Computed values

When Cu2BeSiSe4 in I-42m is calculated with r²SCAN, the static dielectric constant is 9.8. We ran r²SCAN on YbMgNiH4 in P213 and found that its static dielectric constant is 41.9. We ran r2SCAN and HSE06 on rutile-like cobalt dicyanamide and found that its static dielectric constant is 4.0. When Be2SiO4 in R-3 is calculated with r²SCAN, the static dielectric constant is 5.9. Experiment gives it a static permittivity of 6.21 (phenacite, single crystal, at 1 MHz, average over directions, two-terminal with edge corrections). We ran r²SCAN on Ca4YO(BO3)3 in Cm and found that its static dielectric constant is 10.2. In experiments on it, the static permittivity is 12 (single crystal, 298 K, 22 component). We ran r2SCAN and r2SCAN+rVV10 on Sn5O6 in P21/c and found that its static dielectric constant is 11.5. When KNa2P3O9 in P-1 is calculated with r²SCAN, the static dielectric constant is 6.0. We ran r²SCAN on lanthanum dititanate (La2Ti2O7) in C2/m and found that its static dielectric constant is 12.4. In the lab, La2Ti2O7 (P21) shows a static permittivity of 47 (ceramic, at 7.8 GHz). We ran r2SCAN and PBEsol+U on ordered Cr2Se1.5S1.5 in R3 and found that its static dielectric constant is 22.4. We ran r2SCAN+U and HSE06 on Mg2CoNb2O8 in C2/c and found that its static dielectric constant is 15.7. When MgPtO3 in R3c is calculated with r²SCAN, the static dielectric constant is 11.4. When lithium copper fluorosulfate (LiCu(SO4)F) in C2/c is calculated with r2SCAN and HSE06, the static dielectric constant is 9.0. When NbRhGe in F-43m is calculated with r²SCAN, the static dielectric constant is 29.2. We ran r2SCAN and r2SCAN+rVV10 on indium diiodide (InI2) in Pnna and found that its static dielectric constant is 14.2. We ran r²SCAN on RbAu(SeO4)2 in C2/m and found that its static dielectric constant is 6.5. When Ca2Mg2As3 in C2/m is calculated with r²SCAN, the static dielectric constant is 16.5.